Calculated properties

monoclinic AgCoF5 in No. 15 by a study of an altermagnet's splitting in HSE06 (with r2SCAN+U's k-mesh correction) -> mean AM spin splitting at the HSE06 level 0.022 eV
clinopyroxene MgFeSi2O6 in C2/c by a test of r2SCAN+U's magnetic order (no splitting calculated) -> mean AM spin splitting at the HSE06 level 0.000 eV
tetragonal Rb2TaBr6 in No. 139 by a test of r2SCAN+rVV10's magnetic order (no splitting calculated) -> mean AM spin splitting at the HSE06 level 0.000 eV
tetragonal Rb2FeCl4 in No. 139 by a test of r2SCAN+U's magnetic order (no splitting calculated) -> mean AM spin splitting at the HSE06 level 0.000 eV
monoclinic LiCoF4 in No. 14 by a test of r2SCAN+U's magnetic order (no splitting calculated) -> mean AM spin splitting at the HSE06 level 0.000 eV
orthorhombic Na2CoCl4 in No. 62 by a test of r2SCAN+rVV10's magnetic order (no splitting calculated) -> mean AM spin splitting at the HSE06 level 0.000 eV
monoclinic CsWCl6 in No. 15 by a study of an altermagnet's splitting in HSE06 (with r2SCAN+U+rVV10's k-mesh correction) -> mean AM spin splitting at the HSE06 level 0.061 eV
monoclinic CsAg2F5 in No. 15 by a study of an altermagnet's splitting in HSE06 (with r2SCAN's k-mesh correction) (remark: from a coarse k-mesh) -> mean AM spin splitting at the HSE06 level 0.046 eV